Simulation summary

3C-SiC (F-43m), Br atom occupying a C lattice site (Br_C), q = +3, no scattering by free electrons or holes | PBEsol (partly with r2SCAN force constants) + T-matrix and Boltzmann transport (remark: the same calculation in r2SCAN missed its lab check on dopants that give free carriers; the defect's scattering is probably a little low; may not be converged in the phonon mesh; from a small supercell, whose images affect the defect strongly) | lattice thermal conductivity κL (300 K, 1e17 defects/cm³): 479 W m-1 K-1 | lattice thermal conductivity κL (300 K, 1e18 defects/cm³): 452 W m-1 K-1 | κL at 300 K with 1 × 10¹⁹ defects/cm³: 351 W m-1 K-1 | phonon thermal conductivity at 300 K and a defect density of 1 × 10²⁰ cm⁻³: 184 W m-1 K-1